{"formula": "triclinic Au₅ScS₄", "sg": "P-1, no. 2", "xc": "DFT (r2SCAN)", "heat of formation [eV/atom]": -0.50}
{"formula": "Ca4ZnCu5Sn2", "sg": "Amm2", "xc": "vdW-DF2", "remark": "doubtful: it includes the strain energy of another functional's geometry", "heat of formation [eV/atom]": -0.29}
{"formula": "trigonal Ga₅B₃N₇As", "sg": "P3m1, no. 156", "xc": "hybrid DFT (HSE06)", "remark": "doubtful: it includes the strain energy of another functional's geometry", "heat of formation [eV/atom]": -0.33}
{"formula": "tetragonal PtPdLiGa", "sg": "P4mm, no. 99", "xc": "optB86b-vdW", "heat of formation [eV/atom]": -0.61}